At the r2SCAN level, Mn3Zn2 (P4/mmm) shows a mean atomic volume of 14.3 A^3/atom.
According to PBE, Y2Mg2Ru (I4/mmm, #139) has a magnetic moment per atom of 0.00 μB/atom.
According to PBE, Nb2Os5SnB2 (P4/mbm, #127) has a magnetic moment per atom of 0.00 μB/atom.
At the r2SCAN level, RbIO3 (R3m, #160) shows an incompressibility of 27 GPa.